First-principles data

Q: What does LDA give for CoAgAl2 in Fm-3m?
A: The density of states within about 0.2 eV of the Fermi level is 0.576 states/eV per atom and the mean Fermi velocity is 5.238 10⁵ m/s.

Task: estimate the MN15-L result for Y2Se3 in P-3m1.
Answer: onset of strong absorption (10 per μm) 2.631 eV, reflectance at 589 nm 27.49 %, refractive index at 589 nm 3.202, extinction coefficient at 589 nm 0.082, refractive index at 193 nm 1.984 and extinction coefficient at 193 nm 1.984

Task: estimate the r2SCAN+rVV10 result for AgCrP2S6 in P2/c (uniaxially strained by +2.4% along [001]) (remark: not the ground state).
Answer: largest spin moment on one atom 3.048 μB, energy relative to the unstrained cell 3.427 meV/atom and uniaxial stress, positive in tension 2.323 GPa

Task: estimate the LDA result for C2N2O6Se2 in C2/c.
Answer: electron effective mass 1.40 m_e